r²SCAN run on LaIrAuGe2 in P4/nmm, 193Ir Mössbauer spectrum finished: quadrupole splitting ΔEQ of Ir = 0.24 mm/s, electric field gradient (EFG) Vzz at iridium nuclei = 1.57 ×10²¹ V/m², Ir quadrupolar asymmetry parameter ηQ = 0.00
r2SCAN+rVV10 run on tetragonal LaYAu2Bi4 intermetallic in P4mm, 197Au Mössbauer spectroscopy finished: quadrupole splitting ΔEQ of Au = -0.46 mm/s, electric field gradient (EFG) Vzz at gold nuclei = -4.16 ×10²¹ V/m², Au quadrupolar asymmetry parameter ηQ = 0.43
r²SCAN run on tetragonal Mn2FeIr intermetallic in I-4m2, 193Ir Mössbauer spectroscopy finished: quadrupole splitting ΔEQ of Ir = 0.85 mm/s, electric field gradient (EFG) Vzz at iridium nuclei = 5.53 ×10²¹ V/m², Ir quadrupolar asymmetry parameter ηQ = 0.00
r²SCAN run on CaLa2Au2 in P4/mbm, 197Au Mössbauer spectrum finished: quadrupole splitting ΔEQ of Au = 2.07 mm/s, electric field gradient (EFG) Vzz at gold nuclei = 19.2 ×10²¹ V/m², Au quadrupolar asymmetry parameter ηQ = 0.31
r²SCAN run on Mg8Au2Ga in Immm, 197Au Mössbauer spectrum finished: quadrupole splitting ΔEQ of Au = 0.58 mm/s, electric field gradient (EFG) Vzz at gold nuclei = 5.12 ×10²¹ V/m², Au quadrupolar asymmetry parameter ηQ = 0.64
r²SCAN run on orthorhombic zirconium gold sulfide Zr3AuS in Cmcm, 197Au Mössbauer spectroscopy finished: quadrupole splitting ΔEQ of Au = -2.73 mm/s, electric field gradient (EFG) Vzz at gold nuclei = -23.6 ×10²¹ V/m², Au quadrupolar asymmetry parameter ηQ = 0.76
r²SCAN run on Sr2Ir2In in Immm, 193Ir Mössbauer spectrum finished: quadrupole splitting ΔEQ of Ir = -2.37 mm/s, electric field gradient (EFG) Vzz at iridium nuclei = -14.3 ×10²¹ V/m², Ir quadrupolar asymmetry parameter ηQ = 0.67
r²SCAN run on orthorhombic Ga2InIr2NiZr3 in Amm2, 193Ir Mössbauer spectroscopy finished: quadrupole splitting ΔEQ of Ir = 6.47 mm/s, electric field gradient (EFG) Vzz at iridium nuclei = 41.8 ×10²¹ V/m², Ir quadrupolar asymmetry parameter ηQ = 0.14
r²SCAN run on tetragonal Co8Ir intermetallic in I4/mmm, 193Ir Mössbauer spectroscopy finished: quadrupole splitting ΔEQ of Ir = 0.33 mm/s, electric field gradient (EFG) Vzz at iridium nuclei = 2.17 ×10²¹ V/m², Ir quadrupolar asymmetry parameter ηQ = 0.00
r²SCAN run on orthorhombic CaPtAuAl5 intermetallic in Imm2, 197Au Mössbauer spectroscopy finished: quadrupole splitting ΔEQ of Au = 0.55 mm/s, electric field gradient (EFG) Vzz at gold nuclei = 4.82 ×10²¹ V/m², Au quadrupolar asymmetry parameter ηQ = 0.70
r²SCAN run on monoclinic La3IrAu2 intermetallic in C2/m, 193Ir Mössbauer spectroscopy finished: quadrupole splitting ΔEQ of Ir = -0.96 mm/s, electric field gradient (EFG) Vzz at iridium nuclei = -6.18 ×10²¹ V/m², Ir quadrupolar asymmetry parameter ηQ = 0.13
r²SCAN run on LaYAu2Ga2 in P-3m1, 197Au Mössbauer spectrum finished: quadrupole splitting ΔEQ of Au = 3.14 mm/s, electric field gradient (EFG) Vzz at gold nuclei = 29.6 ×10²¹ V/m², Au quadrupolar asymmetry parameter ηQ = 0.00
r²SCAN run on orthorhombic La3IrAu intermetallic in Cmcm, 197Au Mössbauer spectroscopy finished: quadrupole splitting ΔEQ of Au = -2.82 mm/s, electric field gradient (EFG) Vzz at gold nuclei = -26.5 ×10²¹ V/m², Au quadrupolar asymmetry parameter ηQ = 0.12
r²SCAN run on tetragonal Ba2MgPtAu intermetallic in P4/nmm, 197Au Mössbauer spectroscopy finished: quadrupole splitting ΔEQ of Au = -0.53 mm/s, electric field gradient (EFG) Vzz at gold nuclei = -4.98 ×10²¹ V/m², Au quadrupolar asymmetry parameter ηQ = 0.00
r²SCAN run on orthorhombic Pd5Cu6Au intermetallic in Immm, 197Au Mössbauer spectroscopy finished: quadrupole splitting ΔEQ of Au = -0.02 mm/s
r²SCAN run on Ag2AuTe3 in Immm, 197Au Mössbauer spectrum finished: quadrupole splitting ΔEQ of Au = 0.46 mm/s, electric field gradient (EFG) Vzz at gold nuclei = 4.33 ×10²¹ V/m², Au quadrupolar asymmetry parameter ηQ = 0.25